formula, space group, case, method, remark, result
FeNi, -, "slab model of the (110) surface, ≈10 Å thick, Fe → Mn substitution at the outermost Fe sites", DFT-PBEsol, doubtful, spin polarisation in the vicinity of the Fermi level -42.32 %
AlGaAu, #119, "neutral Au(Ga) defect, +4.5% biaxial strain in the (001) plane, 24-atom supercell", DFT-PBEsol, -, mean outward relaxation of the nearest neighbours around the defect 0.002 Å; largest displacement of a host atom 0.112 Å